MACE-MPA-0 (machine-learned potential) run on lead manganese zinc fluoride (PbMnZnF6) in P312, #149 finished: elastic constant C44 = 33.55 GPa, Poisson's ratio (Hill average) = 0.328, longitudinal speed of sound in a polycrystal = 4.429 km/s, transverse speed of sound in a polycrystal = 2.241 km/s, elastic Debye temperature = 297.3 K
HSE06 run on magnesium hafnium titanium nitride (Mg2HfTiN4) in P-1, #2, P2/m site ordering (remark: doubtful: the cells may differ in a second way, such as a distortion that only some of them made, so their differences needn't come from the stated change) finished: calculated band gap = 1.60 eV
PET-OMat-S (machine-learned potential) run on strontium indium aluminum sulfide (SrInAlS4) in P4/nbm, #125 finished: shear modulus (Hill average) = 16.81 GPa, Young's modulus (Hill average) = 42.83 GPa, elastic constant C11 = 49.64 GPa, elastic constant C12 = 18.46 GPa, elastic constant C13 = 15.39 GPa, elastic constant C33 = 96.44 GPa
r2SCAN run on intermetallic AuPd2NiSn2 in P3m1, #156 finished: lattice constant a = 4.473 Å, lattice constant c = 5.734 Å, density = 11.79 g/cm³, mean distance to the nearest neighbour = 2.669 Å